bare Cu2O(111), ordered monolayer of the thiol C11H24S (R-SH → RS* + H*, R = undecyl, H* on a surface anion), 4.84 molecules per nm², 3 per cell by rev-vdW-DF2 (remark: a non-stoichiometric surface may be more stable; the molecules pull a cation off the surface, and may etch it) => tail gauche bond count 0 per cell, mean molecule–substrate bond count 2 per molecule, mean bonding distance between sulfur in the molecule and copper in the surface 2.16 angstrom
clean (0001) surface of cobalt, C atom (in CH3Al; bonded to 3 H and Al) of reacted AlMe3 (split into CH3Al (on Co) and 2 × CH3 (on Co)), coverage 1.19 per nm² by r2SCAN on r2SCAN+rVV10 geometries (remark: other products may be lower; the hole is probably overscreened in this small cell) => Bader charge on C in the core-hole state, including the charge of the hole -1.35 e, adsorbate Bader electron gain in the core-hole state (overstates charge transfer) 0.92
amorphous In-Ga oxide (In:Ga = 2:1), O atom (bonded to 2 In and 2 Ga; 3.32 Å from the defect) at an O vacancy holding two H (charge 0; as two H on metals; the missing O was bonded to 3 In and 1 Ga; nearest metals Ga at 1.9 Å, In at 2.2 Å, In at 2.3 Å, In at 2.5 Å and In at 3.4 Å) by HSE06 on r2SCAN geometries (remark: such values missed their lab check; a learned potential made the glass) => C_Q(¹⁷O) 3.68 MHz
PdLiH (P4/mmm, no. 123) by r2SCAN + Boltzmann transport with electron-phonon scattering (remark: this method missed its lab check on Hall coefficients for a constant mean free path) => ordinary low-field Hall coefficient RH for B ∥ a at 295 K (negative for electrons) -4.55 ×10⁻¹⁰ m³/C, low-field ordinary RH (295 K, H ∥ c) 0.628 ×10⁻¹⁰ m³/C, direction-averaged ordinary low-field Hall coefficient RH at 295 K (negative for electrons) -2.83 ×10⁻¹⁰ m³/C, lattice-scattering-limited Hall mobility at 295 K based on averages over directions 27 cm²/Vs
reaction of adsorbed AlH₃ with adsorbed RhCl₃ to form adsorbed AlH₃Cl and RhCl₂ on Rh(111) by harmonic transition-state theory on RPBE//rev-vdW-DF2 (remark: the barrier may be far too high, as the path may not begin at the reactant's lowest pose) => 200 °C forward rate constant per site at unit coverages, log10(k/s⁻¹) 5.0, 300 °C forward rate constant per site at unit coverages, log10(k/s⁻¹) 6.2, 400 °C forward rate constant per site at unit coverages, log10(k/s⁻¹) 7.0, base-10 logarithm of the per-site reverse rate constant in s⁻¹ at 300 °C and unit coverages -4.2
aqueous complexation equilibrium SbCl(OH)₅⁻ + H⁺ + Cl⁻ = SbCl₂(OH)₄⁻ + H₂O by ωB97M-V/SMD//B3LYP-D4 with no outer waters and a literature proton hydration energy (remark: not checked against measurements, and ωB97M-V/SMD's mean absolute error on binding constants is 8.1 log units) => log10(Keq) at T = 25 °C 4.8, standard-state reaction Gibbs free energy (25 °C) -27.4 kJ/mol
amorphous Hf2Si2O5N2, reaction Hf-N + H2O → Hf-OH + H-N of one molecule with one Hf-N bond, at one 2.08 Å bond picked as typical, with the attacked Hf bonded to 5 O and 2 N, and the leaving N to 1 Si and 2 Hf at angles of 106° and 122° to the bond by rev-vdW-DF2 on r2SCAN+rVV10 geometries (remark: barely checked against measurements; a learned potential made the glass; other bonds change too; probably about 0.2 eV too low, to judge by coupled cluster on molecules; the search is unsure in glasses with a metal; the attacked bond doesn't fully break) => saddle-point energy (isolated molecule + pristine glass taken as zero) 0.93 eV
MoSi2 (I4/mmm) by RPBE + defect scattering theory (remark: not checked against measurements; this defect holds the excess only above a site fraction of about 4e-07 at 400 °C; only the initial slope, as a whole at.% may add far less; may not be converged with the cell's size; it's magnetic in only some functionals) => residual resistivity per at.% excess Mo in the dilute limit, with Mo_Si antisite defects 40.9 μΩ cm